Simulation summary

SnHgZnO3 in Cm (under 8 GPa) was studied in revTPSS, where its DOS within ~0.2 eV of EF equals 0.046 states/eV per atom.
NbMoS3 in P2_1/m was studied in vdW-DF-cx, where its DOS within ~0.2 eV of EF equals 0.363 states/eV per atom.
NiSb in F-43m was studied in PBE, where its DOS within ~0.2 eV of EF equals 0.854 states/eV per atom, its mean Fermi speed equals 6.637 10⁵ m/s and its relative energy vs. the P63/mmc polymorph equals 450.7 meV per atom.
Within rSCAN, La2ScRuO6 in Fm-3m is found to have a DOS within ~0.2 eV of EF of 0.310 states/eV per atom, a spin polarisation in the vicinity of the Fermi level of -99.64 % and a maximum local spin moment of 0.798 μ_B.
TiP-type zirconium monoarsenide was studied in r²SCAN, where its DOS within ~0.2 eV of EF equals 0.302 states/eV per atom.
Re2SSe2Te in P3m1 was studied in rev-vdW-DF2, where its DOS within ~0.2 eV of EF equals 0.834 states/eV per atom.
Within PBEsol, Al2GaPAs2 in Immm (at 2 GPa) is found to have a DOS within ~0.2 eV of EF of 0.389 states/eV per atom.
LaCrGe3 in P6_3/mmc (non-spin-polarized) was studied in PBE, where its DOS within ~0.2 eV of EF equals 0.723 states/eV per atom and its ΔE vs. ferromagnetic start equals 181.6 meV per Cr atom.
Within PBE, rock-salt scandium(III) nitride (ε_[110] = -0.8%, uniaxial) is found to have a DOS within ~0.2 eV of EF of 0.022 states/eV per atom, a strain energy Es of 0.937 meV per atom and an axial stress under uniaxial loading (tensile positive) of -3.070 GPa.
PbWSe4 in P2/m was studied in LDA, where its DOS within ~0.2 eV of EF equals 0.366 states/eV per atom.
Within PBEsol, Ag5PdSn2 in Pmm2 is found to have a DOS within ~0.2 eV of EF of 0.293 states/eV per atom.
Within PBEsol, Fe4Co3Pt in P4/mmm is found to have a DOS within ~0.2 eV of EF of 0.913 states/eV per atom, a spin polarisation in the vicinity of the Fermi level of -65.68 % and a maximum local spin moment of 2.833 μ_B.
L21 MnAu2Al was studied in PBEsol, where its DOS within ~0.2 eV of EF equals 0.397 states/eV per atom, its mean Fermi speed equals 7.890 10⁵ m/s, its spin polarisation in the vicinity of the Fermi level equals -26.28 % and its maximum local spin moment equals 3.681 μ_B.
TiSSe in P3m1 was studied in PBE+D3(BJ), where its DOS within ~0.2 eV of EF equals 0.253 states/eV per atom, its mean Fermi speed equals 3.676 10⁵ m/s, its modulus of rigidity (Hill average) equals 31.06 GPa, its Hill-averaged Young's modulus equals 74.86 GPa, its elastic modulus C11 equals 125.4 GPa and its elastic modulus C12 equals 26.44 GPa.
HfRu2N3 in P-3m1 was studied in SCAN, where its DOS within ~0.2 eV of EF equals 0.570 states/eV per atom.
Within PW91, Sr2MnFeO6 in P4/mmm ((100) biaxial strain, ε = -1.6%) is found to have a DOS within ~0.2 eV of EF of 0.223 states/eV per atom, a spin polarisation in the vicinity of the Fermi level of 46.96 %, a maximum local spin moment of 3.046 μ_B, a strain energy Es of 6.536 meV per atom and a mean in-plane stress σ∥ (positive = tensile) of -5.800 GPa.